Simulation summary

## ZrSiC2 (P3m1), -1% biaxial strain in the (0001) plane
GGA-PBEsol results
lattice constant a: 3.272 Å
lattice constant c: 22.36 Å
density: 4.593 g/cm³
mean distance to the nearest neighbour: 1.970 Å
shortest distance from Zr to its first shell of neighbours: 2.086 Å
longest distance from Zr to its first shell of neighbours: 2.254 Å

## K2Cu2TiSe4 (C222)
SevenNet-l3i5+D3(BJ) (machine-learned potential) results
remark: without LO-TO splitting
highest zone-center phonon: 316 cm-1

## In2MgSeSTe2 (Pc, No. 7)
GGA-PBEsol results
volume: 30.6 Å³/atom

## C2H8AtN (C2/m)
rVV10 results
remark: without LO-TO splitting
highest zone-center phonon: 3056 cm-1

## Fe6Co2Pt3Ni (Amm2), +0.75% biaxial strain in the (100) plane
GGA-PBEsol results
volume: 12.2 Å³/atom

## PtFe4 (I4/m, No. 87)
MS2 results
magnetic moment: 2.24 μB/atom

## GaNi2Mg (P4_2/mmc, No. 131)
r²SCAN results
remark: doubtful
energy relative to the Fm-3m order: 19.23 meV/atom

## SeOCl2 (P2_1/m, No. 11), 2 GPa
HLE17 results
onset of strong absorption (10 per μm): 3.434 eV
reflectance at 589 nm: 15.38 %
refractive index at 589 nm: 2.290
extinction coefficient at 589 nm: 0.000
refractive index at 193 nm: 1.332
extinction coefficient at 193 nm: 0.359